Calculated properties

Compound	Case	Theory	Sc-Cl distance (center to ligand) [Å]	Sc-N distance [Å]	Smallest Cl-Sc-Cl angle [degrees]	Largest Cl-Sc-Cl angle [degrees]	Smallest Cl-Sc-N angle [degrees]	Largest Cl-Sc-N angle [degrees]
gaseous ScCl3(py)⁻	doublet, anion of: trichloro(pyridine)scandium	ωB97X-D3(BJ)	2.356	2.063	110	114	106	108